{"formula": "CrPd6Zn", "sg": "P4/mmm, no. 123", "case": "parallel spin alignment", "xc": "BEEF-vdW", "magnetic moment [μB/atom]": 0.3}